Simulation summary

DFT (PBEsol) gives YSc2Al2N5 [R-3m] (R3m order with 40% unlike pairs) an E<sub>rel</sub> (reference: R3m ordering, 20% unlike pairs) of -8.150 meV/atom.